rev-vdW-DF2 predicts that the neutral S vacancy (site 1 of 2) in MnPS3 (#12) (30-atom cell, from the pure elements) has a defect formation energy of 1.24 eV.
PBEsol predicts that a (100) slab of B11 TiAg (8.6 Å film) has a surface energy per unit area of 1.85 J/m².
PBE gives Co2PtAl (#47) an electronic DOS in a window of about ±0.2 eV centered on the Fermi energy of 1.173 states/eV per atom, a mean magnitude of the group velocity on the Fermi surface of 2.306 10⁵ m/s, a spin polarization ratio near the Fermi energy of -66.23 % and a largest local spin magnetic moment μ_spin of 1.200 μ_B.
r2SCAN gives ScTaO4 (#12) a mean atomic volume of 13.8 Å^3/atom.
PBEsol predicts that the neutral Zr vacancy in Ba2ZrTiO6 (#225) (40-atom cell) (remark: doubtful: the moment doesn't fit the electron count, so bands are partly filled on this k-mesh) has a net μ_spin per cell of 3.334 μ_B and a largest local spin magnetic moment μ_spin of 0.330 μ_B.
PBEsol predicts that a (001) slab of Mg2LaNi (#63) (4.1 Å film) has a mean nearest-neighbour distance of 2.689 angstrom, a separation of the film's two opposite outermost atomic planes of 3.110 angstrom and a shortest interatomic distance of 2.670 angstrom.
PBE0 predicts that ordered Hf0.75Zr0.25O2 (#121) has a calculated width of the largest electronic gap close to E_F of 6.918 eV and a calculated electronic gap between occupied and empty levels of 6.918 eV.
HSE06@PBE gives a (11-20) slab of InAl2As3 (#156) (8.2 Å film) an ionization potential of 5.60 eV.
PBEsol predicts that a (001) slab of α-cristobalite SiO2 (#92) (5.3 Å film) has an ionization potential of 7.80 eV. Measurements on SiO2 (amorphous) find an ionisation energy of 9.4 eV.
PBEsol predicts that Na6B2Se5S (#1) has a formation energy referenced to the C2/c phases of Na3BS3 and Na3BSe3 of 0.886 meV atom⁻¹.
PBEsol gives CoNiGeSi (#26) an electronic DOS in a window of about ±0.2 eV centered on the Fermi energy of 0.356 states/eV per atom.
PBE gives the neutral N vacancy in Ge3N4 (#220) (28-atom cell, Ge-rich) a defect formation energy of 2.37 eV.